{"formula": "monoclinic Lu2CoGe2", "sg": "C2/m", "xc": "r2SCAN meta-GGA", "atomic volume [Å3/atom]": 18.3}
{"formula": "rhombohedral Sc3MgCu4", "sg": "R-3m", "xc": "r2SCAN, from the Fermi surface", "mean plasma energy ħω_p [eV]": 4.36}
{"formula": "hexagonal Ni7SbAs2", "sg": "P63cm", "xc": "r2SCAN+rVV10", "magnetic moment [μB/atom]": 0.00}
{"formula": "tetragonal CuInCl4", "sg": "P-42c", "xc": "HSE06 hybrid DFT", "calculated VBM–CBM gap [eV]": 2.87}
{"formula": "Na2InTi(PO4)3", "sg": "Cc", "xc": "Boltzmann equation in r2SCAN", "fraction of the phonon thermal conductivity carried by interband tunneling at 300 K (r2SCAN BTE) [%]": 65.19, "mean phonon Γ/ω (r2SCAN, 300 K) [%]": 7.4, "Tr(κ_L)/3 at 300 K from DFT (r2SCAN) and the Boltzmann transport equation [W/mK]": 1.11}
{"formula": "triclinic CaZrGeO5", "sg": "P-1", "xc": "HSE06 hybrid DFT", "phonon thermal conductivity along a at 300 K from the BTE with HSE06 force constants [W/mK]": 2.18, "HSE06-BTE κ_l ∥ b at 300 K [W/mK]": 2.34, "lattice thermal cond. κ_latt ∥ c (T = 300 K, HSE06, Boltzmann eq.) [W/mK]": 2.28, "cutoff MFP giving half of the total lattice thermal conductivity at 300 K by the BTE with the HSE06 hybrid functional [nm]": 3.1, "orientation-averaged phonon thermal conductivity at 300 K excluding phonon-isotope scattering (BTE with the HSE06 hybrid functional) [W/mK]": 2.31, "relative contribution of four-phonon processes to the scattering of heat-carrying modes at 300 K, from the Boltzmann transport equation with HSE06 [%]": 15.5}
{"formula": "orthorhombic In4SeS3", "sg": "Pmn21", "case": "(010) slab", "xc": "r2SCAN+rVV10", "surface energy [J m⁻²]": 0.10}
{"formula": "monoclinic In2Ge2O7", "xc": "r2SCAN meta-GGA", "K_0 [GPa]": 150}
{"formula": "Ca2In2S5", "sg": "P-3m1", "xc": "r2SCAN meta-GGA", "atomic volume [Å3/atom]": 25.5}
{"formula": "hexagonal NdFe4Co", "sg": "P-6m2", "case": "(11-21) slab", "xc": "r2SCAN meta-GGA", "vacuum work function [eV]": 3.65}
{"formula": "orthorhombic Dy2Ru3Ga9", "sg": "Cmcm", "xc": "r2SCAN meta-GGA", "atomic volume [Å3/atom]": 16.5}
{"formula": "hexagonal GaTi4N3", "sg": "P63/mmc", "xc": "r2SCAN meta-GGA", "ρ(300 K) for 8 nm × 8 nm wire from r2SCAN [micro-ohm cm]": 100.7}